Computed values

Q: What does r2SCAN give for an O atom (bonded to 2 In and 2 Zn at 1.99 to 2.19 Å) in amorphous In-Zn mixed oxide with a molar In-to-Zn ratio of 1:5 (sample 5, generated by quenching, no defect introduced) (remark: such values missed their lab check; a learned potential made the glass)?
A: The oxygen-17 quadrupolar coupling C_Q is 2.24 MHz and the quadrupole asymmetry parameter η is 0.11.

Task: estimate the HSE06 on r2SCAN geometries result for an O atom (bonded to 3 Ga; 3.18 Å from the defect) at an O vacancy (charge 0; the missing O was bonded to 2 Ga and 1 Zn; nearest metals Ga at 1.6 Å, Ga at 1.7 Å, Zn at 2.6 Å, Ga at 3.0 Å and Ga at 3.3 Å) in amorphous Ga-Zn mixed oxide with a molar Ga-to-Zn ratio of 5:1 (remark: such values missed their lab check; a learned potential made the glass).
Answer: oxygen-17 quadrupolar coupling C_Q 4.54 MHz

Q: What does r2SCAN give for an O atom (bonded to 2 In and 2 Zn; 3.12 Å from the defect) at an O vacancy (charge 0; the missing O was bonded to 3 In and 1 Zn; nearest metals In at 1.7 Å, Zn at 1.9 Å, In at 2.5 Å, In at 2.6 Å and In at 3.2 Å) in amorphous In-Ga-Zn oxide (In:Ga:Zn = 2:1:3) (remark: such values missed their lab check; a learned potential made the glass; includes a lasting rearrangement of the glass)?
A: The oxygen-17 quadrupolar coupling C_Q is 1.22 MHz and the quadrupole asymmetry parameter η is 0.84.

Q: What does r2SCAN give for an O atom (bonded to 2 In and 1 Ga; 3.04 Å from the defect) at interstitial H (charge -1; as a hydroxyl; nearest metals Ga at 2.6 Å, Ga at 2.6 Å, In at 2.6 Å, Ga at 2.6 Å and In at 2.7 Å) in amorphous In-Ga-Zn-O (In:Ga:Zn = 3:2:1) (remark: such values missed their lab check; a learned potential made the glass; it may ionize in a larger cell; metals trap two of the electrons, and in HSE06 such forms are almost never as stable as charge +1)?
A: The oxygen-17 quadrupolar coupling C_Q is 4.94 MHz and the quadrupole asymmetry parameter η is 0.25.